We ran r²SCAN on Se substituting for N (5-fold site) in Ta4N5 (space group I4/m) (1 in 20) and found that its substitution energy E<sub>sub</sub> is 4.31 eV.